{"compound": "SiO2 on Si0.75Ge0.25(001) strained to Si", "system": "O atom (bonded to 2 Si at 1.62 to 1.71 Å with an angle of 167°; 3.8 Å from the defect's centre; 0.1 Å into the amorphous SiO2 from the interface) at a Si vacancy (charge -1; spin moment 1 μB; 3.4 Å into the Si0.75Ge0.25 from the interface) in a stack", "method": "PBEsol ΔSCF on HSE06 geometries", "remark": "atoms' shifts narrowly missed their lab check; one small model of the interface; the alloy is an ordered stand-in; atoms move off their sites; a bond of the stack has broken; the defect has rebonded away from its first site", "initial-state part of the O 1s shift (relative to the same atom without the defect) [eV]": -0.20, "final-state (screening) part of the O 1s shift (relative to the same atom without the defect) [eV]": -0.50}
{"compound": "La₂O₃(0001) (hexagonal, hydroxylated, 10.0 OH/nm²)", "system": "O atom (bonded to C, and to 2 La of the surface) of intact adsorbed acetic acid, adsorption density 0.83 nm⁻²", "method": "r²SCAN ΔSCF on r²SCAN+rVV10 geometries", "remark": "not checked against measurements; one of several forms of this termination; the surface is metastable, as it has a lower form; at best metastable, as a reacted form is lower; a bond of the surface opens", "initial-state part of the O 1s shift (relative to O bonded to C in gaseous AcOH) [eV]": -1.96}
{"compound": "α-cristobalite SiO₂(101) slab with single (Q3) silanols at a coverage of 4.9 nm⁻²", "system": "O atom (in C7H9MgO3; bonded to 2 O) of the adsorbed product of the step O-Mg(EtCp)* + O3 → O-Mg(EtCpO3)* (earlier: Mg(EtCp)2 binds at O-H and loses EtCp as EtCpH), adsorption density 0.61 nm⁻²", "method": "r²SCAN ΔSCF on r²SCAN+rVV10 geometries", "remark": "its lab check passed, but had no case like this; the product may have lower forms", "initial-state part of the O 1s shift (relative to the substrate's own line) [eV]": 1.69}
{"compound": "bare β-Si3N4(10-10)", "system": "O atom (bonded to C) of intact adsorbed CO, coverage 0.76 per nm²", "method": "r²SCAN ΔSCF on r²SCAN+rVV10 geometries", "remark": "not checked against measurements; a bond of the surface opens", "initial-state part of the O 1s shift (relative to O bonded to C in gaseous CO) [eV]": -2.06}